Within PET-MAD-S 1.6 (machine-learned potential), NaAgCl2 [R-3m] is found to have a formation energy of -1.38 eV/atom. InGa3PAs3 [Pmm2] was studied in PET-OMAD-S+D3(BJ) (machine-learned potential), where its formation energy equals -0.24 eV/atom. TaHf2VO8 [Cmm2] was studied in r2SCAN, where its formation energy equals -3.41 eV/atom. LaC6 [Pm-3m] was studied in PBEsol, where its formation energy equals 1.83 eV/atom. Within PBE, ScNbCl8 [P2] (remark: doubtful: it includes the strain energy of another functional's geometry) is found to have a formation energy of -1.64 eV/atom. Within LDA, Sn2Ni2CuAg3 [Pm] (remark: doubtful: it includes the strain energy of another functional's geometry) is found to have a formation energy of 0.09 eV/atom. VTiTa2C4 [P2/m] was studied in MACE-MPA-0 (machine-learned potential), where its formation energy equals -0.69 eV/atom. Within PET-OMAD-S (machine-learned potential), HfCl3 [R-3] (remark: doubtful: it includes the strain energy of another functional's geometry) is found to have a formation energy of -1.70 eV/atom. Measurements on HfCl3 (phase not stated) find a formation enthalpy of -195 kcal/mol, or -2.11 eV/atom (298 K). Sc2YLaO6 [P4/mmm] was studied in LDA (remark: doubtful: it includes the strain energy of another functional's geometry), where its formation energy equals -3.60 eV/atom. Within PBE, BaSiF6 [P2/m] is found to have a formation energy of -2.67 eV/atom. Experimentally, BaSiF6 (R-3m) has a formation enthalpy of -2894 kJ/mol, or -3.749 eV/atom (298 K). BiVSe4 [P-6m2] was studied in LDA (remark: doubtful: it includes the strain energy of another functional's geometry), where its formation energy equals -0.23 eV/atom. ordered SnS0.6Se0.4 [R-3m] was studied in WC, where its formation energy equals -0.52 eV/atom. AuScH4 [Cmmm] was studied in SevenNet-0 (machine-learned potential) (remark: doubtful: it includes the strain energy of another functional's geometry), where its formation energy equals -0.09 eV/atom. Within SevenNet-l3i5 (machine-learned potential), Ba2BiNbO6 [I4/m] is found to have a formation energy of -2.43 eV/atom. Within LAK, HfPdTe2S2 [P2/m] (remark: doubtful: it includes the strain energy of another functional's geometry) is found to have a formation energy of -0.65 eV/atom. Within LAK, ordered Ge0.5Sn0.5SSe [P3m1] (remark: doubtful: it includes the strain energy of another functional's geometry) is found to have a formation energy of -0.23 eV/atom. Al2TaRu3 [P4/mmm] was studied in PBEsol (remark: doubtful: it includes the strain energy of another functional's geometry), where its formation energy equals -0.64 eV/atom. ordered GeZr0.5Ti0.5O3 [Fm-3m] was studied in SevenNet-0 (machine-learned potential), where its formation energy equals -1.96 eV/atom. Within MS2, Ta2S5 [Cmmm] (remark: doubtful: it includes the strain energy of another functional's geometry) is found to have a formation energy of -0.60 eV/atom. Within PBE, W3Zr2NbN6 [P3m1] is found to have a formation energy of -0.62 eV/atom. Within LDA, Sn2CuAg5 [Pmm2] (remark: doubtful: it includes the strain energy of another functional's geometry) is found to have a formation energy of 0.05 eV/atom. Within PET-MAD-S 1.6 (machine-learned potential), ZrHfCN [R3m] is found to have a formation energy of -1.60 eV/atom. Cu3Li3PAs [P3m1] was studied in MACE-MPA-0 (machine-learned potential), where its formation energy equals -0.36 eV/atom. Within r2SCAN, Ge3C [P-6m2] (remark: doubtful: it includes the strain energy of another functional's geometry) is found to have a formation energy of 0.59 eV/atom. MnScRbF6 [Imma] was studied in PBE+U, where its formation energy equals -3.59 eV/atom. Within MACE-MPA-0 (machine-learned potential), CaZrSb2 [R-3m] is found to have a formation energy of -0.81 eV/atom. Within SCAN, Mg3SeTe2 [P3m1] (remark: doubtful: it includes the strain energy of another functional's geometry) is found to have a formation energy of -1.12 eV/atom. ordered Hf0.5Ti0.5PtS4 [C2/m] was studied in AM05 (remark: doubtful: it includes the strain energy of another functional's geometry), where its formation energy equals -0.77 eV/atom. Within PET-MAD-S 1.6+D3(BJ) (machine-learned potential), Ga6PAs3Sb2 [Pmm2] is found to have a formation energy of -0.35 eV/atom. BaGe [P6_3/mmc] (started as wurtzite) was studied in LDA, where its formation energy equals 0.23 eV/atom. Within PET-MAD-S 1.6 (machine-learned potential), Pb3GeSi6 [R3m] is found to have a formation energy of 0.34 eV/atom. Fe17NdEr [R3m] was studied in PBE, where its formation energy equals 0.02 eV/atom.